According to r²SCAN+rVV10, an M-phase (P21/c) HfO2 (-101) film with 16 layers of metal ions and vacuum on both sides (bare) (remark: not checked against measurements) has an average bond length in cation layer 1 from the surface (averaged over both surfaces) of 2.064 Å, an average bond length in cation layer 2 from the surface (averaged over both surfaces) of 2.122 Å, an average bond length in cation layer 3 from the surface (averaged over both surfaces) of 2.130 Å, an average bond length in cation layer 4 from the surface (averaged over both surfaces) of 2.126 Å, an average bond length in cation layer 5 from the surface (averaged over both surfaces) of 2.125 Å and an average bond length in cation layer 6 from the surface (averaged over both surfaces) of 2.125 Å. According to r²SCAN+rVV10, a free-standing (111) film of 5 cation layers cut from cubic P-43m ZrO2 (with 2 × (O replaced by NH) on each face per 45 Å² cell) (remark: not checked against measurements; the film left that phase as it relaxed, and what it became depends on the search) has an average bond length in cation layer 1 from the surface (averaged over both surfaces) of 2.193 Å, an average bond length in cation layer 2 from the surface (averaged over both surfaces) of 2.166 Å and an average bond length in cation layer 3 from the surface (averaged over both surfaces) of 2.166 Å.